Simulation summary

2H-WSSe, free-standing 2D crystal, 2 layers
functional: PBE+D3(BJ)
remark: doubtful
electron affinity: 3.28 eV